{"formula": "free pair of neutral lanthanum and lead atoms", "case": "lowest electronic state found, unrestricted calculation", "xc": "scalar-relativistic r²SCAN", "remark": "spin-contaminated, so the true ground state's may differ", "difference between the numbers of majority- and minority-spin electrons at 0.7 Å": 1, "difference between the numbers of majority- and minority-spin electrons at 1 Å": 1}
{"formula": "free pair of neutral osmium and iridium atoms", "case": "lowest electronic state found, unrestricted calculation", "xc": "scalar-relativistic r²SCAN", "difference between the numbers of majority- and minority-spin electrons at 1.6 Å": 1, "difference between the numbers of majority- and minority-spin electrons at 1.8 Å": 3, "difference between the numbers of majority- and minority-spin electrons at 2 Å": 5}